Simulation summary

1. NaLuRhH6 (sodium lutetium rhodium hydride) (F-43m, No. 216): r²SCAN magnetic moment 0.00 μ_B/atom
2. BaTi2O5 (barium titanium oxide) (Cmm2, No. 35): r²SCAN magnetic moment 0.00 μ_B/atom
3. KSbCl4 (Ama2, No. 40): r2SCAN+rVV10 magnetic moment 0.00 μ_B/atom
4. BaAc2Te3S3 (Pmmn): r2SCAN+rVV10 magnetic moment 0.00 μ_B/atom
5. intermetallic LiPt2Cd (Fm-3m, No. 225): r²SCAN magnetic moment 0.00 μ_B/atom
6. LiCa2MnH6 (lithium calcium manganese hydride) (Fm-3m, No. 225): r²SCAN magnetic moment 0.00 μ_B/atom
7. Ga2B4O9 (C2/m, No. 12): r²SCAN magnetic moment 0.00 μ_B/atom
8. Ba2YTaO6 (barium yttrium tantalum oxide) (Fm-3m, No. 225): r2SCAN+rVV10 magnetic moment 0.00 μ_B/atom
9. La5YF18 (Cm): r²SCAN magnetic moment 0.00 μ_B/atom
10. rutile CrO2 (P4_2/mnm, No. 136): r2SCAN+U magnetic moment 0.67 μ_B/atom [experiment: saturation moment per atom = 0.67 μB (rutile, 0 K)]
11. Rb2WO6Te (R3m, No. 160): r²SCAN magnetic moment 0.00 μ_B/atom
12. TaZrB2N (R3m, No. 160): r²SCAN magnetic moment 0.00 μ_B/atom